Calculated properties

When the Ruddlesden–Popper (RP) compound Ba5Ti4O13 (stress-free, space group Fmm2) is calculated with r²SCAN+rVV10 (remark: not checked against measurements), the CN_eff(Ti) is 5.4, the maximum Ti displacement from the ideal position is 0.16 Å and the maximum O displacement from the ideal position is 0.11 Å.